Formula  System  Theory  Remark  Segregation energy at the most stable site, relative to the most stable site in bulk Cu (negative = bound) [eV]
Mn at the Σ27 (115)[1-10] symmetric tilt grain boundary in fcc Cu  1.0 solute atoms per nm²  r²SCAN  this method missed its lab check; may depend on the cell's size  -0.30